Calculated properties

## ZrDyB$_{4}$ (No. 191)
DFT-r2SCAN results
calculated density: 7.39 g/cm^3
decomposition energy ΔE$_{d}$ (compound minus competing phases): -11 meV atom⁻¹
D(E$_{F}$): 0.22 per eV per atom

## BiAgO$_{2}$ (No. 166)
DFT-HSE06 results
min ω$_{opt}$(Γ): -48 1/cm
highest Γ-point phonon frequency without LO–TO splitting: 554 1/cm

## KNaTi2O5 (Cm)
r2SCAN+rVV10 results
ΔE$_{f}$: -2.91 eV per atom

## Na2Dy3O(BO3)3 (P1)
DFT-PBEsol results
maximum longitudinal piezoelectric stress coefficient: 0.83 C/m2
d$_{h}$: 4.7 pC/N
maximum thickness-extensional electromechanical coupling k_t²: 3.4 %
maximum thickness-shear electromechanical coupling coefficient k²: 4.5 %
maximum effective transverse piezoelectric coefficient e$_{31}$,f: 0.86 C/m2
(e$_{31}$,f²/ε)_max: 6.2 GPa

## FeTh$_{2}$Si$_{3}$ (No. 191)
DFT-r2SCAN results
chroma C*: 3
L* colour parameter: 78
color coordinate a*: 1
CIELAB b*: 3
minimum plasma energy over polarizations: 1.23 eV
solar absorptance of a flat surface: 45 %

## SnIn$_{2}$MgP$_{4}$ (No. 121)
r2SCAN+rVV10 with independent particles and r2SCAN+rVV10's gap, at long wavelengths results
Δn(ω→0) in the IPA: 0.018
index of refraction n(λ → ∞) at the independent-particle level: 3.04

## Be$_{2}$Pt$_{2}$IrNd (No. 65)
r2SCAN+rVV10 results
volume per atom: 15.0 Å³/atom

## Y$_{2}$GeB$_{2}$ (No. 65)
DFT-r2SCAN results
ΔE$_{f}$: -0.61 eV per atom

## NiLaAs (No. 187)
DFT-PBE results
net magnetic moment μ: 0.00 μB per atom

## CuAs2Cl (R3m)
DD-r2SCANH with spin-orbit coupling results
calculated E$_{g}$: 1.31 eV

## In$_{4}$Sr (No. 87), wavelength: 633, thickness: 10
PBEsol, for the best-conducting or the mean polarisation results
lowest plasmon energy ħω_p (highest-conductivity or averaged polarization): 10.61 eV

## InTi$_{2}$HfB$_{2}$ (No. 160)
DFT-PBEsol results
smallest principal value of the phonon-limited resistivity tensor at room temperature: 32.19 micro-ohm cm
ratio of the largest to the smallest principal resistivity: 7.13
ρ$_{ph}$(77 K) from Ziman's resistivity formula: 7.04 micro-ohm cm
temperature coefficient of the phonon-limited resistivity at room temperature: 0.38 % per K
Drude scattering time τ at room temperature: 10.8 fs
plasma frequency (PBEsol): 3.17 eV